First-principles data

When self-trapped holes (a peroxide at charge +2) in amorphous In-Ga-Zn oxide (In:Ga:Zn = 2:1:3) (Fermi energy at the CB minimum, relative to the defect-free film) is calculated with DD-PBE0 (remark: a learned potential made the glass; not checked against measurements, and a related check on crystals missed), the standard deviation over sites at the top of the valence band of the formation energy (charge +2) is 0.37 eV.

When extra In atom at an interstitial site near the amorphous HfO2/amorphous In3GaZn2O8 interface (0.5 Å inward from interface 1 in amorphous HfO2, bonded to 5 O at q = +3 and to 5 O + 1 Zn at q = +1) is calculated with HISS (remark: one site in one model; a metastable level in HSE06; includes a wider rearrangement of the stack; the defect moves or rebonds away from this site; not converged with the cell's size; the same calculation in HSE06 missed its lab check), the transition level above valence band of amorphous In3GaZn2O8 (+2/+1) is 1.95 eV.